Computed values

| Formula | Space group | System | Method | Remark | Result |
|---|---|---|---|---|---|
| Pd2CuGa | P4/mmm | +0.8% biaxial strain parallel to (001) | PBEsol+SOC | - | DOS near EF (about ±0.2 eV) 0.195 states/eV per atom; avg. Fermi velocity vF 6.244 10⁵ m/s |
| MoMnIrGe | F-43m | -1% [001] uniaxial strain | DFT (PBEsol) | doubtful | DOS near EF (about ±0.2 eV) 0.334 states/eV per atom; avg. Fermi velocity vF 3.401 10⁵ m/s; degree of spin polarisation around EF 44.66 %; largest atomic spin magnetic moment 2.626 μ_B; E_MCA (positive: easy axis, negative: easy plane) -0.035 meV/atom; MCA energy density (+ easy axis, − easy plane) -0.414 MJ/m³ |
| Ti2MnFeIr2Al2 | P-4m2 | - | HSE06 hybrid DFT | - | DOS near EF (about ±0.2 eV) 0.252 states/eV per atom; degree of spin polarisation around EF -98.92 %; largest atomic spin magnetic moment 1.778 μ_B |
| barium iron tantalate | P4/mmm | +0.8% biaxial strain parallel to (001) | r2SCAN meta-GGA | not the ground state | DOS near EF (about ±0.2 eV) 0.143 states/eV per atom; degree of spin polarisation around EF -69.09 %; largest atomic spin magnetic moment 4.017 μ_B; strain energy 1.629 meV/atom; average of the two in-plane principal stresses (tension taken as positive) 2.406 GPa |
| Ti4TaCrSi4 | P3m1 | - | r2SCAN meta-GGA | - | DOS near EF (about ±0.2 eV) 0.418 states/eV per atom; degree of spin polarisation around EF 6.94 %; largest atomic spin magnetic moment 3.149 μ_B |
| CaCuO2 | Cmmm | under an applied pressure of 4 GPa | vdW-DF2 | - | DOS near EF (about ±0.2 eV) 0.273 states/eV per atom |
| SnAsSe2 | P21/m | - | DFT (PBEsol) | - | DOS near EF (about ±0.2 eV) 0.207 states/eV per atom |
| AuCu2Al | P4/mmm | in the PdCu2Al lattice | LAK | - | DOS near EF (about ±0.2 eV) 0.273 states/eV per atom; avg. Fermi velocity vF 11.02 10⁵ m/s |